FeSc₂Pa (space group #62) was studied in r²SCAN, where its density equals 7.24 g/cm³, its energy above competing phases equals -10 meV/atom, its cohesive energy equals 4.85 eV/atom and its states at Fermi level equals 1.00 per eV per atom. Within HSE, Sc2GeTe4 (space group C2/m) is found to have a volume of 30 Å³ per atom. Bi₂Te₂S (space group #166) was studied in Boltzmann equation in r²SCAN+rVV10 (remark: relaxed again to a volume 8% larger than its try's), where its share of the lattice thermal conductivity that is tunnelling between modes at 300 K by the Boltzmann equation in r2SCAN equals 5.00 %, its ratio of the best direction's lattice thermal conductivity to the worst's at 300 K by the Boltzmann equation in r2SCAN equals 3.88, its lattice thermal conductivity in its worst direction at 300 K by the Boltzmann equation in r2SCAN equals 0.74 W/(m K), its mean width of the phonons, as a share of their frequency, at 300 K by the Boltzmann equation in r2SCAN equals 2.80 % and its mean lattice thermal conductivity at 300 K by the Boltzmann equation in r2SCAN equals 2.16 W/(m K). Within Boltzmann equation in r²SCAN, Zn₂PN₃ (space group #36) is found to have a share of the lattice thermal conductivity that is tunnelling between modes at 300 K by the Boltzmann equation in r2SCAN of 0.64 %, a ratio of the best direction's lattice thermal conductivity to the worst's at 300 K by the Boltzmann equation in r2SCAN of 1.25, a lattice thermal conductivity in its worst direction at 300 K by the Boltzmann equation in r2SCAN of 27.01 W/(m K), a mean width of the phonons, as a share of their frequency, at 300 K by the Boltzmann equation in r2SCAN of 1.06 % and a mean lattice thermal conductivity in r2SCAN at 300 K of 30.2 W/(m K). Hf₃CSb (space group #221) was studied in r²SCAN, where its density equals 12.16 g/cm³, its energy above competing phases equals 399 meV/atom, its cohesive energy equals 6.24 eV/atom and its states at Fermi level equals 0.81 per eV per atom. Within Boltzmann equation in r²SCAN, Sr2Sc2Ge2O (space group I4/mmm) is found to have a share of the lattice thermal conductivity that is tunnelling between modes at 300 K by the Boltzmann equation in r2SCAN of 2.05 % and a mean width of the phonons, as a share of their frequency, at 300 K by the Boltzmann equation in r2SCAN of 1.18 %. The (102) surface plane of CuLuAsO (space group #129) was studied in r²SCAN, where its work function equals 4.5 eV. Within r²SCAN, Fe₃B₂ (space group #127) is found to have a volume of 9 Å³ per atom.